[DFT (PBE)] tetragonal Pb2MnCuO4 (space group P4/mmm): calculated band gap = 0.20 eV